When Pt₄AuCuSn₂ [Amm2, no. 38] is calculated with PET-OMat-S (machine-learned potential), the bulk modulus is 155 GPa.
When IrCoSi₂ [P2₁, no. 4] is calculated with PET-OMat-S (machine-learned potential), the bulk modulus is 234 GPa.
We ran PET-OMat-S (machine-learned potential) on Hg₂Mg₅S₆Te [R3m, no. 160] and found that its bulk modulus is 49 GPa.
We ran PBE+D3(BJ) on ReSSe [P6₃mc, no. 186] and found that its bulk modulus is 57 GPa.
When FeCo₂Ni₄Ag [Pmm2, no. 25] is calculated with MACE-MPA-0 (machine-learned potential), the bulk modulus is 178 GPa.
We ran SevenNet-l3i5 (machine-learned potential) on cubic barium lead oxide [Pm-3m, no. 221] and found that its bulk modulus is 103 GPa.
We ran PET-OMAD-S (machine-learned potential) on defect chalcopyrite cadmium gallium telluride [I-4, no. 82] and found that its bulk modulus is 29 GPa.
We ran GFN1-xTB (tight binding) on TiSi₅N₈ [I-4, no. 82] and found that its bulk modulus is 200 GPa.
We ran CHGNet 0.3.0 (machine-learned potential) on MnInO3 [R3m] (remark: not the ground state) and found that its bulk modulus is 137 GPa.
When Cu3BrI2 [Cm] (Cm order) is calculated with GFN1-xTB (tight binding), the bulk modulus is 52 GPa.
When FePI [Pmn2₁, no. 31] is calculated with SevenNet-0 (machine-learned potential), the bulk modulus is 87 GPa.
When AuIn2 [Fm-3m] is calculated with PET-MAD-S 1.6 (machine-learned potential), the bulk modulus is 63 GPa.
We ran PET-OMat-S (machine-learned potential) on ordered AlP₀.₇₅As₀.₂₅ [Cm, no. 8] and found that its bulk modulus is 79 GPa.
We ran SevenNet-l3i5 (machine-learned potential) on CoNi₃GeSi₃ [Pm, no. 6] and found that its bulk modulus is 173 GPa.
When GdCoAgB₂ [I-4m2, no. 119] is calculated with PET-OMat-S (machine-learned potential), the bulk modulus is 145 GPa.
We ran MACE-MPA-0 (machine-learned potential) on Mn₆RuPd [P-6m2, no. 187] and found that its bulk modulus is 72 GPa.